DFT results

We ran r2SCAN on Al2PtIrCo2Mn2 (P-4m2) and found that its magnetisation is 1.04 T and its spin polarisation at Fermi level is 49 %. We ran r2SCAN on KO4H4F (Pbca) and found that its electron density of states mass is 3.3 m_e, its effective density of conduction states at 300 K is 1.5e+20 per cm³, its distance to the next conduction band is 0.00 eV, its hole mass is 35 m_e, its hole density of states mass is 22 m_e and its effective density of valence states at 300 K is 2.6e+21 per cm³. We ran r2SCAN on CuNbTi (P21/m) and found that its nearest neighbours (Cu–Cu) is 2.58 Å, its nearest neighbours (Ti–Cu) is 2.62 Å and its nearest neighbours (Nb–Nb) is 2.63 Å. When RuAg3F8 (C222) is calculated with r2SCAN, the log moment slope with log volume is 0.44 and the hydrostatic bulk modulus is 14.9 GPa. We ran r2SCAN on NiRu2B2 (P4/mbm) and found that its bulk modulus is 331 GPa. We ran r2SCAN on ZrPt6Zn (P4/mmm) and found that its bulk modulus is 236 GPa. We ran r2SCAN on Zn4Pt5Mn (P4/mmm) and found that its net magnetic moment is 0.00 μB per atom. We ran r2SCAN+rVV10 on TlCmTe2 (R-3m) and found that its formation energy is -1.15 eV per atom. When Zn6NbHf2 (P6/mmm) is calculated with r2SCAN, the quadrupole coupling size (Nb) is 116 MHz, the highest NQR line (Nb) is 19.3 MHz, the field gradient Vzz (Zn) is 4.81 ×10²¹ V/m², the field gradient's asymmetry (Zn) is 0.11, the quadrupole coupling size (Zn) is 14.2 MHz and the highest NQR line (Zn) is 4.25 MHz. We ran r2SCAN on IrSnSe (P21/c) and found that its bulk modulus is 131 GPa. We ran r2SCAN on La8CoAg2 (C2/m) and found that its shear modulus is 10.7 GPa, its Young's modulus is 28.6 GPa, its Poisson ratio is 0.34, its density is 6.37 g/cm³, its hydrostatic bulk modulus is 29.2 GPa and its universal anisotropy index is 1.5. When TiSrO3 (P4mm) is calculated with r2SCAN, the electron density of states mass is 1.2 m_e, the effective density of conduction states at 300 K is 3.1e+19 per cm³, the distance to the next conduction band is 0.04 eV, the hole mass is 1.7 m_e, the hole density of states mass is 3.0 m_e and the effective density of valence states at 300 K is 1.3e+20 per cm³. We ran r2SCAN on Zn4CuIr (Cmcm) and found that its resistivity times mean free path along worst axis is 24.8 ×10⁻¹⁶ Ω m². When CaCo2GeN (Cmcm) is calculated with r2SCAN, the plasma frequency is 2.81 eV, the rms Fermi velocity is 3.59 ×10⁵ m/s, the resistivity times mean free path is 23.4 ×10⁻¹⁶ Ω m², the lowest plasma frequency is 2.41 eV, the highest plasma frequency is 2.99 eV and the resistivity times mean free path along best axis is 20.2 ×10⁻¹⁶ Ω m². We ran r2SCAN on Ga2BaSiS6 (P1) and found that its electrons per atom (filled shells, Ba 5p) is 6.0, its band centre from the valence band top (filled shells, Ba 5p) is -12.26 eV, its electrons per atom (filled shells, Ga 4s) is 1.0, its band centre from the valence band top (filled shells, Ga 4s) is -7.25 eV, its electrons per atom (filled shells, Ga 4p) is 1.7 and its electrons per atom (filled shells, Si 3p) is 2.2. When AgPt3Fe2 (P4/mmm) is calculated with r2SCAN, the permittivity at 633 nm (ε1) is -5.3 and the permittivity at 633 nm (ε2) is 26. We ran r2SCAN on SrAg3Au9 (C2/m) and found that its interband ε2 (3 eV) is 6.9 and its interband ε2 (5 eV) is 4.9. When Sc4W2Si3C3 (C2/c) is calculated with r2SCAN, the theoretical band gap with spin-orbit coupling is 0.00 eV. We ran r2SCAN+U on MoFeSr2O6 (C2/m) and found that its states at the Fermi level per eV per atom of its element (Sr 4d) is 0.014, its states at the Fermi level per eV per atom of its element (Fe 3d) is 0.22, its states at the Fermi level per eV per atom of its element (Mo 4d) is 0.46 and its states at the Fermi level per eV per atom of its element (O 2p) is 0.050. When YMnF5 (C2/c) is calculated with r2SCAN+U, the mean field temperature is 23 K, the Curie Weiss temperature is -23 K, the magnon bandwidth is 2.3 meV and the fastest magnon speed is 1.4 km/s. When Au2RhMg (I4/mmm) is calculated with r2SCAN, the plasma frequency is 4.72 eV, the rms Fermi velocity is 4.32 ×10⁵ m/s, the resistivity times mean free path is 11.5 ×10⁻¹⁶ Ω m², the lowest plasma frequency is 4.70 eV, the highest plasma frequency is 4.75 eV and the resistivity times mean free path along best axis is 10.4 ×10⁻¹⁶ Ω m². We ran r2SCAN on Mn3Zn5 (Cmmm) and found that its formation energy is -0.09 eV per atom. We ran r2SCAN on BaSrAg2O4 (I4/mmm) and found that its interband ε2 (0.5 eV) is 0.01, its interband ε2 (0.75 eV) is 0.01, its interband ε2 (1 eV) is 0.13, its interband ε2 (1.25 eV) is 0.32, its interband ε2 (1.5 eV) is 0.55 and its interband ε2 (2 eV) is 0.85. When Mg2Rh2B (Cmmm) is calculated with r2SCAN (remark: elastically unstable), the elastic constant (C11) is 241 GPa, the elastic constant (C12) is 70.9 GPa, the elastic constant (C13) is 55.2 GPa, the elastic constant (C22) is 195 GPa, the elastic constant (C23) is 72.1 GPa and the elastic constant (C33) is 287 GPa.